DFT results

formula; symmetry; case; method; remark; result
Au(100) (Fm-3m) deposited on Na₃OCl(100) (Pm-3m), fit 2; -; -; r2SCAN+rVV10; -; "minimum distance across the interface d_min 2.25 angstrom; interfacial dipole 1.78 eV"
GaN with an amorphous Al₂Sr₂O₅ overlayer; -; -; r2SCAN with hybrid band edges; "a learned potential made the glass; this method failed a lab check: barrier for electrons"; conduction band offset (Al₂Sr₂O₅ relative to GaN) 2.01 eV
Fm-3m Au(100) on P-6m2 NbN(10-10); -; -; r2SCAN+rVV10; -; "W_sep 1.77 J m⁻²; minimum distance across the interface d_min 2.22 angstrom; V_CPD -0.503 eV"
SnO(001) (P4/nmm) covered by AlInAs₂(001) (P-4m2) [zincblende (100)]; -; -; r2SCAN+rVV10 with HSE06 band edges; -; "valence-band offset (AlInAs₂ minus SnO) -0.204 eV; conduction-band offset (AlInAs₂ minus SnO) 0.952 eV"
Ca(100) (Fm-3m) deposited on LaRh(001) (Cmcm), fit 3; -; -; r2SCAN+rVV10; -; "W_sep 1.72 J m⁻²; minimum distance across the interface d_min 2.90 angstrom; V_CPD -0.381 eV"
Zr₃AlN(001) (Cmcm) deposited on MoC(10-10) (P-6m2), fit 2; -; -; r2SCAN+rVV10; -; "W_sep 4.22 J m⁻²; minimum distance across the interface d_min 1.98 angstrom; V_CPD -1.48 eV"
Zr₂Ni(101) (I4/mcm) deposited on Pd₄S(001) (P-42₁c); -; -; r2SCAN+rVV10; -; "W_sep 4.98 J m⁻²; minimum distance across the interface d_min 2.56 angstrom; V_CPD -1.17 eV"
amorphous SiO₂ with a CoY overlayer; -; -; r²SCAN; a learned potential made the glass; "effective metal work function 3.06 eV; metal work function after separation from the dielectric 2.86 eV; unrelaxed interfacial separation energy per unit area 2.14 J m⁻²"
tetragonal BaCdSbF; P4/nmm; -; HSE06 with spin-orbit coupling where it matters, at 300 K; -; HSE06 hole DOS mass 0.88 m₀
Fm-3m NbN(100) on I4/mmm SrO2(001); -; -; r2SCAN+rVV10; this method failed a lab check: work of separation; W_sep 3.07 J m⁻²
tetragonal W₂CuAl₅; P4/mmm; -; r²SCAN; -; "work of adhesion Wad on Mg(0001) (r2SCAN) 1.88 J m⁻²; r²SCAN-calculated excess energy per unit area of the interface with Mg(0001) 0.72 J m⁻²; Wad/W_coh with Mg(0001) (r2SCAN) 1.542"
NiB(010) (Cmcm) deposited on GaN(100) (F-43m); -; -; r2SCAN+rVV10; this method failed a lab check: work of separation; W_sep 3.65 J m⁻²
monoclinic Y₂GaGe₆; C2/m; spin-unpolarized; r²SCAN; -; mean atomic volume 20 Å³/atom
P6/mmm ScB2(10-11) on P-3m1 Hf2N2S(0001); -; -; r2SCAN+rVV10 with HSE06 band edges; this method failed a lab check: a barrier's change between two metals on one substrate; "electron Schottky barrier -0.0686 eV; hole Schottky barrier 1.82 eV"
In₀.₀₆₂₅Al₀.₄₃₇₅Ga₀.₅N/Ga₀.₀₆₂₅Al₀.₉₃₇₅N interface on AlN(0001); -; -; HSE06 + SOC; this method failed a lab check: barrier for holes; valence-band offset (In0.0625Al0.4375Ga0.5N minus Ga0.0625Al0.9375N) 0.545 eV
monolayer MoTeS stacked on monolayer WSeTe; -; -; HSE06 with r2SCAN's spin-orbit shift; unreliable, as it has next to no gap; "calculated energy gap of WSeTe 1.49 eV; calculated energy gap of MoTeS 1.49 eV"